DFT results

underdense amorphous InGaZnO4 of density 4.75 g/cm³, O atom (bonded to 1 In, 2 Ga and 1 Zn; 2.89 Å from the defect) at interstitial H (charge -1; as a hydroxyl; nearest metals Ga at 2.3 Å, Zn at 2.4 Å, In at 2.6 Å, Zn at 2.9 Å and In at 3.0 Å); LAK on r2SCAN geometries (remark: such values missed their lab check; a learned potential made the glass; metals trap two of the electrons, and in HSE06 such forms are almost never as stable as charge +1); ¹⁷O QCC (C_Q) 2.74 MHz